Calculated properties

Task: estimate the r2SCAN result for KPu(AsO4)2 in C2/m.
Answer: formation energy per atom -1.90 eV atom⁻¹